Q: What does vdW-DF-cx give for chromium germanium carbide MAX phase in P63/mmc, No. 194?
A: The rigidity modulus μ of the isotropic aggregate is 92.9 GPa, the isotropic Young's modulus is 242 GPa, the aggregate Poisson's ratio is 0.301, the C11 is 304 GPa, the C12 is 139 GPa and the C13 is 147 GPa.
Experiment gives it a shear modulus of 80 GPa (211 MAX phase), a Young's modulus of 245 GPa and a Poisson's ratio of 0.29 (211 MAX phase).

Task: estimate the an optimally tuned hybrid with spin-orbit coupling result for cotunnite-type barium bromide (on the r2SCAN+rVV10 structure).
Answer: calculated band-gap energy 6.69 eV